Calculated properties

LaSn (Cmcm, #63), r2SCAN structure, axes c < a < b
functional: hybrid DFT (HSE06)
Fermi velocity averaged over the Fermi surface: 4.96 ×10⁵ m/s

Lu8Te (P-62m, #189), r2SCAN structure
functional: r2SCAN + SOC
Fermi velocity averaged over the Fermi surface: 3.23 ×10⁵ m/s

LaAuGe (P6_3mc, #186), r2SCAN structure
functional: r2SCAN + SOC
Fermi velocity averaged over the Fermi surface: 4.05 ×10⁵ m/s

Hf2NiP (P2_1/m, #11), r2SCAN structure, axes b < a < c
functional: DFT-PBEsol
Fermi velocity averaged over the Fermi surface: 3.64 ×10⁵ m/s

SrPb3 (Pm-3m, #221), r2SCAN structure
functional: hybrid DFT (HSE06)
remark: the lattice has imaginary phonons at 295 K in one or more functionals
Fermi velocity averaged over the Fermi surface: 10.4 ×10⁵ m/s

Pd2As (Cmc2_1, #36), r2SCAN structure, axes a < c < b
functional: r2SCAN + SOC
Fermi velocity averaged over the Fermi surface: 4.41 ×10⁵ m/s

NiPd2Te2 (Ibam, #72), r2SCAN structure, axes c < a < b
functional: LAK
Fermi velocity averaged over the Fermi surface: 4.47 ×10⁵ m/s

safflorite (CoAs2) (Pnnm, #58), r2SCAN structure, axes c < a < b
functional: DFT (r2SCAN)
Fermi velocity averaged over the Fermi surface: 4.68 ×10⁵ m/s

BaIrGe3 (I4mm, #107), r2SCAN structure
functional: DFT (r2SCAN)
Fermi velocity averaged over the Fermi surface: 6.48 ×10⁵ m/s

Zr5AgPb3 (P6_3/mcm, #193), r2SCAN structure
functional: DFT (r2SCAN)
Fermi velocity averaged over the Fermi surface: 2.85 ×10⁵ m/s

A15 V3As (Pm-3n), r2SCAN structure
functional: r2SCAN + SOC
Fermi velocity averaged over the Fermi surface: 2.62 ×10⁵ m/s

TiRuP (P-62m, #189), r2SCAN structure
functional: hybrid DFT (HSE06)
Fermi velocity averaged over the Fermi surface: 3.08 ×10⁵ m/s

β-YAl3 (R-3m), r2SCAN structure
functional: DFT (r2SCAN)
Fermi velocity averaged over the Fermi surface: 6.77 ×10⁵ m/s

CaRh2P2 (I4/mmm, #139), r2SCAN structure
functional: DFT (r2SCAN)
Fermi velocity averaged over the Fermi surface: 3.78 ×10⁵ m/s

MnP-type PtSi, r2SCAN structure, axes b < a < c
functional: DFT (r2SCAN)
remark: the lattice has imaginary phonons at 295 K in one or more functionals
Fermi velocity averaged over the Fermi surface: 8.16 ×10⁵ m/s

Lu3Pd2Ga9 (Immm, #71), r2SCAN structure, axes a < b < c
functional: r2SCAN + SOC
Fermi velocity averaged over the Fermi surface: 6.36 ×10⁵ m/s

NbBe3 (R-3m, #166), r2SCAN structure
functional: LAK
Fermi velocity averaged over the Fermi surface: 4.49 ×10⁵ m/s

SrAl2H2 (P-3m1, #164), r2SCAN structure
functional: r2SCAN + SOC
Fermi velocity averaged over the Fermi surface: 5.37 ×10⁵ m/s

LuAu3 (Pmmn), r2SCAN structure, axes a < c < b
functional: DFT-PBEsol
Fermi velocity averaged over the Fermi surface: 8.12 ×10⁵ m/s

rock-salt ScAs (Fm-3m), r2SCAN structure
functional: DFT-PBEsol
Fermi velocity averaged over the Fermi surface: 7.21 ×10⁵ m/s

Sr2N (R-3m, #166), r2SCAN structure
functional: r2SCAN + SOC
remark: without dispersion, so weakly bound layers or chains may lie too far apart
Fermi velocity averaged over the Fermi surface: 5.20 ×10⁵ m/s

NaAuIn2 (Cmcm, #63), r2SCAN structure, axes a < c < b
functional: hybrid DFT (HSE06)
Fermi velocity averaged over the Fermi surface: 9.54 ×10⁵ m/s

LuAgPb (P-62m), r2SCAN structure
functional: DFT-PBEsol
Fermi velocity averaged over the Fermi surface: 4.48 ×10⁵ m/s

Ba3Cd2As4 (C2/m, #12), r2SCAN structure, axes b < c < a
functional: DFT-PBEsol
remark: without dispersion, so weakly bound layers or chains may lie too far apart; its Fermi surface is small, so slight doping could change this greatly; it has a gap, or nearly one, in some functional, so may be no metal
Fermi velocity averaged over the Fermi surface: 3.66 ×10⁵ m/s

La2Ir7 (R-3m, #166), r2SCAN structure
functional: r2SCAN + SOC
Fermi velocity averaged over the Fermi surface: 1.88 ×10⁵ m/s

TiAl3-type NbGa3, r2SCAN structure
functional: LAK
Fermi velocity averaged over the Fermi surface: 4.90 ×10⁵ m/s

ScAlGe (Cmcm, #63), r2SCAN structure, axes a < c < b
functional: r2SCAN + SOC
Fermi velocity averaged over the Fermi surface: 6.58 ×10⁵ m/s

Ni5Ga3Sn2 (Cmcm), r2SCAN structure, axes a < c < b
functional: hybrid DFT (HSE06)
Fermi velocity averaged over the Fermi surface: 7.80 ×10⁵ m/s

Hf5CuPb3 (P6_3/mcm, #193), r2SCAN structure
functional: DFT (r2SCAN)
Fermi velocity averaged over the Fermi surface: 3.37 ×10⁵ m/s

L10 AgSbTe2, r2SCAN structure
functional: r2SCAN + SOC
remark: without dispersion, so weakly bound layers or chains may lie too far apart; the lattice has imaginary phonons at 295 K in one or more functionals
Fermi velocity averaged over the Fermi surface: 7.75 ×10⁵ m/s

Y2RhSi3 (P6_3/mmc, #194), r2SCAN structure
functional: LAK
Fermi velocity averaged over the Fermi surface: 5.15 ×10⁵ m/s

Mg3Sn (P6_3/mmc, #194), r2SCAN structure
functional: DFT (r2SCAN)
Fermi velocity averaged over the Fermi surface: 8.96 ×10⁵ m/s